{"formula": "palladium vanadium oxide (PdV2O6)", "sg": "C2/c, #15", "case": "point defect v_{O}^{0}", "xc": "r2SCANh", "change of the net moment by a vacancy [μB]": 0.00}
{"formula": "Rb2Sb4S7", "sg": "P21/c, #14", "case": "point defect V_{S}^{0}", "xc": "r²SCAN", "change of the net moment by a vacancy [μB]": 0.00}
{"formula": "barium zinc vanadium oxide (BaZn2V2O8)", "sg": "P-3, #147", "case": "point defect v_{O}^{0}", "xc": "r2SCAN+U", "change of the net moment by a vacancy [μB]": 0.00}
{"formula": "Bi2SnSe4", "sg": "R-3m", "case": "neutral Bi vacancy", "xc": "r2SCAN+rVV10", "change of the net moment by a vacancy [μB]": 0.79}
{"formula": "tantalum platinum sulfide (Ta2Pt3S8)", "sg": "Pbam, #55", "case": "point defect V_{S}^{0}", "xc": "r²SCAN", "change of the net moment by a vacancy [μB]": 0.00}
{"formula": "ZnInAsTe", "sg": "R3m, #160", "case": "point defect V_{Te}^{0}", "xc": "r2SCAN+rVV10", "change of the net moment by a vacancy [μB]": 0.00}
{"formula": "La-Au-Sn compound La2Au6Sn", "sg": "P-3m1, #164", "case": "point defect V_{Sn}^{0}", "xc": "r²SCAN", "change of the net moment by a vacancy [μB]": 0.00}
{"formula": "zirconium nitride (Zr3N)", "sg": "R-3c, #167", "case": "point defect V_{N}^{0}", "xc": "r²SCAN", "change of the net moment by a vacancy [μB]": 0.00}
{"formula": "SiAs4Se8", "sg": "F-43m, #216", "case": "point defect V_{As}^{0}", "xc": "r2SCAN+rVV10", "change of the net moment by a vacancy [μB]": 0.00}
{"formula": "Y2SiTe", "sg": "R-3m", "case": "neutral Te vacancy", "xc": "r²SCAN", "change of the net moment by a vacancy [μB]": 0.00}
{"formula": "Fe-Pt-Ga compound Fe5Pt6Ga", "sg": "Immm, #71", "case": "point defect V_{Fe}^{0}", "xc": "r²SCAN", "change of the net moment by a vacancy [μB]": -3.24}
{"formula": "Ce3YAu8In4", "sg": "R-3m", "case": "neutral Au vacancy", "xc": "r²SCAN", "change of the net moment by a vacancy [μB]": 0.03}
{"formula": "magnesium tin oxide (MgSn2O5)", "sg": "Cmcm, #63", "case": "point defect V_{O}^{0}", "xc": "r²SCAN", "change of the net moment by a vacancy [μB]": 0.00}
{"formula": "K2Sb4S7", "sg": "C2/c", "case": "neutral S vacancy", "xc": "r2SCAN+rVV10", "change of the net moment by a vacancy [μB]": 0.00}
{"formula": "Rh-Zn-Al compound Rh4ZnAl3", "sg": "Pmmm, #47", "case": "point defect V_{Zn}^{0}", "xc": "r²SCAN", "change of the net moment by a vacancy [μB]": 0.00}
{"formula": "Ag2HgGeTeSe3", "sg": "Cm", "case": "neutral Ag vacancy", "xc": "r2SCAN+rVV10", "change of the net moment by a vacancy [μB]": 0.00}